First-principles data

* triclinic Ca₄ReN₄ (#2): r2SCAN shear modulus of elasticity 53 GPa, elastic modulus 133 GPa
* wurtzite GaN: PBEsol net spin moment 0.00 μB per atom
* orthorhombic LuMn₂O₅ (#55): r2SCAN formation energy per atom -2.70 eV atom⁻¹
* monoclinic Bi₃SbSe₆ (#11): a photodiode's simulation (drift-diffusion, with HSE06's gap and AMSET on r2SCAN's bands) bandwidth (BW) as a photodiode 7.90 GHz, bandwidth-efficiency product 7.90 GHz, saturation photocurrent per unit area 2946.5 A/cm², QE at 430 nm 100 %
* monoclinic CaSmMgNbO₆ (#7): r2SCAN phononic thermal conductivity κph parallel to the crystallographic a axis at 300 K from the BTE at the r2SCAN level 3.45 W m⁻¹ K⁻¹, κ_lat,b (300 K, BTE, r2SCAN) 3.07 W m⁻¹ K⁻¹, c-axis phonon thermal conductivity κph at T = 300 K (Boltzmann transport equation, r²SCAN meta-GGA) 3.53 W m⁻¹ K⁻¹, Λ at κ_cum/κL = 0.5 (r2SCAN phonon BTE, 300 K) 44.3 nm, mean κ_lat at 300 K with no phonon–isotope scattering (r2SCAN phonon BTE) 3.41 W m⁻¹ K⁻¹, four-phonon contribution to the total scattering rate of heat-carrying phonons at 300 K (BTE, r2SCAN) 6.5 %
* tetragonal Sc₅Pt₂Sb (#140): r2SCAN, for the best-conducting or the mean polarisation (remark: above a zero of ε1 at 2.37 eV that is too damped to count) first plasmon energy Ep (best-conducting or mean polarisation) 14.01 eV
* monoclinic Ca₅Si₂N₆ (#15), (110) surface plane: r2SCAN surface formation energy 1.18 J m-2
* monoclinic ScTi₂O₅ (#15): r2SCAN (remark: only rough, in a semimetal) ratio of the two largest principal plasma energies (smaller/larger) 0.54
* 3R-CaGe₂: r2SCAN, from the Fermi surface direction-averaged plasma frequency 1.87 eV
* tetragonal In₂GeS (#122): r2SCAN formation energy per atom -0.35 eV atom⁻¹
* rhombohedral Co₄Ni₃ (#146): r2SCAN+rVV10, from the optical spectrum free-carrier plasma frequency ωp 6.49 eV
* Nd3NiTe (P21/m): r2SCAN (remark: 4f moments left out) net spin moment 0.00 μB per atom
* tetragonal Ag₂MgSiTe₄ (#121): r2SCAN+rVV10 cell volume per atom 30.8 Å³/atom
* rhombohedral CdGaSbTe (#160), (011̄8) surface plane: r2SCAN surface formation energy 0.37 J m-2
* Sr2Co(BO3)2 (C2/m): r2SCAN+U net spin moment 0.00 μB per atom
* Li3AgGe (R3m): r2SCAN+rVV10 transport spin polarisation Pt (negative for minority spin) 0.00 %, RMS Fermi velocity vF,rms 8.60 10⁵ m/s, minimum plasma energy ħω_p over all directions 3.90 eV, resistivity × mean free path (ρλ) 15.6 10⁻¹⁶ Ω m², resistivity times electron mean free path along the axis where the product is smallest 12.9 10⁻¹⁶ Ω m², resistivity scaling figure of merit ρ0 × λ (worst axis) 27.4 10⁻¹⁶ Ω m²